Computed values

tetragonal bismuth copper oxide BiCu₂O₄ (I4₁/a)
functional: DFT (r2SCAN)
formation energy: -0.94 eV/atom

trigonal zirconium niobium carbide Zr₂NbC₃ (P3̄m1)
functional: DFT (r2SCAN)
formation energy: -0.90 eV/atom